Simulation summary

Calculations on a neutral C interstitial in Zr4AuSnC2 in P-6m2 (32-atom cell) with AM05 yield a density of states within about 0.4 eV of the Fermi energy of 0.455 states/eV per atom. With r2SCAN+SOC, we obtain for TiW2MoAl12 in Pmm2 a density of states within about 0.4 eV of the Fermi energy of 0.371 states/eV per atom. Calculations on a neutral Ge monovacancy (site 2 of 7) in monoclinic Sn3Ge7Si2 in Cm (36-site supercell) with DFT (r2SCAN) yield a density of states within about 0.4 eV of the Fermi energy of 0.168 states/eV per atom. With DFT (r2SCAN), we obtain for RuNi5Al6 in Cmmm a density of states within about 0.4 eV of the Fermi energy of 0.446 states/eV per atom. Calculations on monoclinic MnCrAl2B2 in C2/m with TM yield a density of states within about 0.4 eV of the Fermi energy of 0.534 states/eV per atom. Calculations on a neutral Zn vacancy in Sc4Ir2PdZn in R-3m (32-atom cell) with DFT (r2SCAN) yield a density of states within about 0.4 eV of the Fermi energy of 0.512 states/eV per atom. Calculations on As incorporated on the S sublattice in tetragonal PtRh2S4 in I4_1/amd (substitution level 1/16) with r2SCAN+SOC yield a density of states within about 0.4 eV of the Fermi energy of 0.497 states/eV per atom. Calculations on a neutral As monovacancy (site 2 of 3) in tetragonal Ca2Pd3AuAs4 in P-4m2 (40-site supercell) with r2SCAN+SOC yield a density of states within about 0.4 eV of the Fermi energy of 0.411 states/eV per atom. Calculations on a neutral Zr monovacancy (6-fold site) in tetragonal Zr3Ge2 in P4/mbm (30-site supercell) with SCAN yield a density of states within about 0.4 eV of the Fermi energy of 0.693 states/eV per atom. Calculations on hexagonal Hf2Si (dihafnium silicide) in P-62m with TM yield a density of states within about 0.4 eV of the Fermi energy of 0.521 states/eV per atom. With DFT-PBEsol, we obtain for a neutral Ru monovacancy (14-fold site) in orthorhombic Ru6GeSi5 in Pmmm (24-site supercell) a density of states within about 0.4 eV of the Fermi energy of 0.281 states/eV per atom. With DFT (r2SCAN), we obtain for neutral antisite Ni on the Rh sublattice in trigonal NiRh2Al3 in P-3m1 (36-site supercell) a density of states within about 0.4 eV of the Fermi energy of 0.504 states/eV per atom.